Simulation summary

At the r²SCAN level, the ThFe2Si2 (001) surface (I4/mmm) (remark: on (001), with the saddle 0.17 eV below the gas) shows a r2SCAN activation energy for NH3 dissociation from the gas phase of 0.00 eV. At the r²SCAN level, the LaCuAsP (102) surface (P4/nmm) (remark: on (102), nearest to La and P) shows a r2SCAN activation energy for NH3 dissociation from the gas phase of 0.00 eV, a kinetic barrier to dissociation of surface-bound NH3 with the r2SCAN meta-GGA of 0.86 eV, a r2SCAN transition-state energy for NH3 dissociation of 0.00 eV and a dissociative chemisorption energy of NH3 with fragments on neighbouring sites at the r²SCAN level of -0.61 eV. At the r²SCAN level, the TiCuGe2 (112) surface (P4/nmm) (remark: on (112), with the saddle 0.22 eV below the gas) shows a r2SCAN activation energy for NH3 dissociation from the gas phase of 0.00 eV. At the r²SCAN level, the SrSi (210) surface (Pnma) shows a r2SCAN activation energy for NH3 dissociation from the gas phase of 0.02 eV, a kinetic barrier to dissociation of surface-bound NH3 with the r2SCAN meta-GGA of 0.81 eV, a r2SCAN transition-state energy for NH3 dissociation of 0.02 eV, an adsorption energy of intact NH3 (r²SCAN) of -0.80 eV and a dissociative chemisorption energy of NH3 with fragments on neighbouring sites at the r²SCAN level of -1.12 eV. At the r²SCAN level, the (001) surface of PrNi2Si2 (I4/mmm) (remark: on the Pr side of (001), nearest to Pr and Si) shows a r2SCAN activation energy for NH3 dissociation from the gas phase of 0.21 eV, a kinetic barrier to dissociation of surface-bound NH3 with the r2SCAN meta-GGA of 0.96 eV, a r2SCAN transition-state energy for NH3 dissociation of 0.21 eV and a dissociative chemisorption energy of NH3 with fragments on neighbouring sites at the r²SCAN level of -1.20 eV.